Simulation summary

crystal; space group; system; functional; remark; p-orbital spin population in the atom's PAW sphere [electrons]
Si2N2O; Cmc2_1; V_N-O_N complex, charge +1, spin 1/2, about C1 symmetry, nucleus: O with 2 Si at 1.70 to 1.71 Å, part of the defect, 4.61 Å from the atom with the most spin; HSE06 hybrid DFT; this charge is never the stable one; 0.016
monoclinic HfO2; P2_1/c; P_O, charge 0, spin 1/2, on the O site with 3 Hf at a mean 2.08 Å, about C1 symmetry, nucleus: O with 4 Hf at 2.14 to 2.31 Å, 2.98 Å from the atom with the most spin; HSE06 hybrid DFT; this charge is never the stable one; 0.016
monoclinic ZrO2; P21/c; Fe on Zr's site, charge -1, spin 5/2, about C1 symmetry, nucleus: O with 3 Zr at 2.12 to 2.20 Å and 1 Fe at 2.34 Å, 2.34 Å from the atom with the most spin; HSE06 hybrid DFT; -; 0.033
α-Al2O3; R-3c; P on Al's site, charge +1, spin 1/2, about C3 symmetry, nucleus: O with 1 P at 1.64 Å and 3 Al at 1.94 to 2.16 Å, 1.64 Å from the atom with the most spin, mean of 3 alike; HSE06 hybrid DFT; this charge is never the stable one; 0.039
wurtzite AlN; P6_3mc; V_N, charge +2, spin 1/2, about C3v symmetry, nucleus: N with 4 Al at 1.84 to 1.91 Å, 1.84 Å from the atom with the most spin, mean of 3 alike; HSE06 hybrid DFT; -; 0.021
beta-Ga2O3; C2/m; vacancy of Ga, charge +1, spin 1, on the Ga site with 4 O at a mean 1.84 Å, about C1 symmetry, nucleus: O with 1 O at 1.31 Å and 1 Ga at 2.17 Å, 6.56 Å from the atom with the most spin; HSE06 hybrid DFT; "a lower, rearranged state exists; the state is in doubt"; 0.481
rutile GeO2; P4_2/mnm; Al_Ge, charge 0, spin 1/2, about Cs symmetry, nucleus: O with 3 Ge at 1.89 to 1.90 Å, 2.66 Å from the atom with the most spin, mean of 2 alike; HSE06 hybrid DFT; -; 0.024
low quartz (SiO2); -; B_i, charge +2, spin 1/2, about C1 symmetry, nucleus: O with 2 Si at 1.61 to 1.62 Å, 3.14 Å from the atom with the most spin; HSE06 hybrid DFT; this charge is never the stable one; 0.008
antiferrodistortive SrTiO3; -; V_Sr, charge -1, spin 1/2, about C1 symmetry, nucleus: O with 2 Ti at 1.86 to 1.98 Å and 3 Sr at 2.68 to 2.83 Å, 2.79 Å from the atom with the most spin, mean of 2 alike; HSE06 hybrid DFT; "this charge is never the stable one; some of the distortion may be the host's own"; 0.019
InGaZnO4; P2/m; N_O-N_O complex, Ga and Zn ordered in rows, charge +3, spin 1/2, on the O site with 2 Ga and 2 Zn at a mean 1.99 Å and the O site with 1 Ga and 3 In at a mean 2.15 Å, about Cs symmetry, nucleus: N with 1 N at 1.18 Å and 1 Ga at 1.98 Å, part of the defect, 1.18 Å from the atom with the most spin; HSE06 hybrid DFT; -; 0.169
wurtzite ZnO; -; V_Zn-N_O complex, charge 0, spin 1/2, about C1 symmetry, nucleus: N with 1 O at 1.37 Å and 2 Zn at 1.99 Å, part of the defect and with the most spin; HSE06 hybrid DFT; this charge is never the stable one; 0.470
beta-Si3N4; P63/m; Mn on Si's site, charge -2, spin 5/2, about Cs symmetry, nucleus: N with 3 Si at 1.73 to 1.76 Å, 3.05 Å from the atom with the most spin; HSE06 hybrid DFT; -; 0.008
wurtzite GaN; -; As_Ga, charge +1, spin 1/2, about C3v symmetry, nucleus: N with 1 As at 1.91 Å and 3 Ga at 1.99 to 2.01 Å, 3.36 Å from the atom with the most spin, mean of 3 alike; HSE06 hybrid DFT; this charge is never the stable one; 0.069
rutile SnO2; -; N_O, charge +1, spin 1, about Cs symmetry, nucleus: O with 3 Sn at 2.07 to 2.08 Å, 2.73 Å from the atom with the most spin, mean of 2 alike; HSE06 hybrid DFT; this charge is never the stable one; 0.054
ordered Hf0.5Zr0.5O2; Pc; Al_Hf, polar orthorhombic phase, Hf and Zr in alternate (001) planes, charge 0, spin 1/2, about C1 symmetry, nucleus: O with 2 Hf at 2.01 to 2.23 Å and 1 Zr at 2.17 Å, 2.67 Å from the atom with the most spin; HSE06 hybrid DFT; a lower, rearranged state exists; 0.049